| formula | case | method | remark | result |
|---|---|---|---|---|
| lone Mo atom adsorbed on Co(0001) with both in-plane lattice constants expanded by 1.5% | - | r2SCAN+rVV10 | this method missed its lab check on metal adatoms; functionals disagree on its spin | E_ad, free-atom reference (negative for exothermic adsorption) -3.354 eV |
| the reaction Al(CH3CH(CH2)CH3)(CH3O)* → Al(CH3O)* + CH3CH(CH2)CH3* on Al-terminated Al3Ta(110) | - | RPBE//rev-vdW-DF2 | no saddle, and the path may rise further | energy of the highest point on the proposed path relative to the adsorbed reactant 1.02 eV |
| a 3-layer stack of H-MoTe2 in AbA BcB CaC stacking | sites lettered from the bottom, anions in capitals, in an applied vertical field D/ε0, positive upward, atoms held fixed | HSE06 on r2SCAN+rVV10 geometries | not checked against measurements | slope of the potential step versus applied field (out-of-plane electronic polarizability per unit area divided by ε_0) 18.74 Å |
| beta-silicon nitride | pair made of C at the Si position and H at an interstitial site, net spin 1 μB at charge -2 and 0 μB at charge -3, in a metastable form at charge -3 | HSE06 hybrid DFT | it has rearranged away from the named sites; one charge is never the lowest (negative U) | configuration-coordinate difference ΔQ between the q = -2 and q = -3 equilibrium geometries 2.19 amu^½ Å; max. atomic displacement, -2/-3 0.32 Å |